| Formula | Space group | System | Functional | Result |
|---|---|---|---|---|
| hexagonal GaN | - | Ga vacancy defect paired with a H interstitial (Vac_Ga–H_i), charge -1, spin 1/2, about C1 symmetry, nucleus: Ga with 4 N at 1.94 to 1.95 Å, 4.74 Å from the atom with the most spin | hybrid DFT (HSE06) | ⁶⁹Ga quadrupolar coupling constant C_Q 2.31 MHz; quadrupole asymmetry parameter 0.80; atomic spin population (Voronoi partitioning) 0.003 electrons; N_p↑ − N_p↓ in the atom's PAW sphere 0.002 electrons; d contribution to the site's PAW-sphere spin magnetisation 0.001 electrons |
| beta-Ga2O3 | C2/m, monoclinic | F atom occupying an O lattice site paired with a Ga vacancy defect (F_O–Vac_Ga), charge -1, spin 1/2, on the Ga site with 4 O at a mean 1.84 Å and the O site with 3 Ga at a mean 1.91 Å, about Cs symmetry, nucleus: Ga with 4 O at 1.83 to 1.87 Å, 3.23 Å from the atom with the most spin, mean of 2 alike | r2SCAN on HSE06 geometries | ⁶⁹Ga quadrupolar coupling constant C_Q 15.3 MHz; atomic spin population (Voronoi partitioning) -0.001 electrons |